DFT results

With r2SCAN, we obtain for Mg2ZrRh in I4/mmm a plasma frequency of 3.70 eV, a √⟨v_F²⟩ of 4.61 ×10⁵ m/s, a product of electrical resistivity ρ and carrier mean free path λ of 18.3 ×10⁻¹⁶ Ω m², a minimum plasma frequency of 3.62 eV, an ωp,max of 3.84 eV and a product of bulk resistivity and mean free path (ρ0λ) along the optimal axis of 15.3 ×10⁻¹⁶ Ω m².

Calculations on La₆Pt₅Au in C2/m, no. 12 with r2SCAN yield a plasma frequency of 4.40 eV, a √⟨v_F²⟩ of 6.28 ×10⁵ m/s, a product of electrical resistivity ρ and carrier mean free path λ of 16.9 ×10⁻¹⁶ Ω m², a minimum plasma frequency of 4.31 eV, an ωp,max of 4.47 eV and a product of bulk resistivity and mean free path (ρ0λ) along the optimal axis of 16.6 ×10⁻¹⁶ Ω m².

Calculations on W₂N₃ in Cm, no. 8 with r2SCAN yield a plasma frequency of 0.92 eV, a √⟨v_F²⟩ of 3.81 ×10⁵ m/s, a product of electrical resistivity ρ and carrier mean free path λ of 241 ×10⁻¹⁶ Ω m², a minimum plasma frequency of 0.74 eV, an ωp,max of 1.06 eV and a product of bulk resistivity and mean free path (ρ0λ) along the optimal axis of 193 ×10⁻¹⁶ Ω m².

Calculations on La2CoInGa in P4/mmm with r2SCAN yield a plasma frequency of 3.36 eV, a √⟨v_F²⟩ of 4.65 ×10⁵ m/s, a product of electrical resistivity ρ and carrier mean free path λ of 22.1 ×10⁻¹⁶ Ω m², a minimum plasma frequency of 2.80 eV, an ωp,max of 3.61 eV and a product of bulk resistivity and mean free path (ρ0λ) along the optimal axis of 19.2 ×10⁻¹⁶ Ω m².